Calculated properties

[HSE06] V_O + H near the interface of amorphous SiO2 on beta-Ga2O3(-201), 1.0 Å inside β-phase Ga2O3 from interface #1 (remark: one site in one model; one charge is only metastable; this method missed its lab check): Fermi-level position of the 0/-1 charge-state crossover above the β-Ga2O3 VBM = 4.34 eV
[HSE06] Sn on Ga's site near the interface of amorphous Al2O3 on β-Ga2O3(-201), 0.5 Å inside β-phase Ga2O3 from interface #1 (remark: one site in one model; one charge is only metastable; this method missed its lab check): Fermi-level position of the +1/0 charge-state crossover above the β-Ga2O3 VBM = 4.58 eV, Fermi-level position of the +1/-1 charge-state crossover above the β-Ga2O3 VBM = 4.48 eV, Fermi-level position of the 0/-1 charge-state crossover above the β-Ga2O3 VBM = 4.38 eV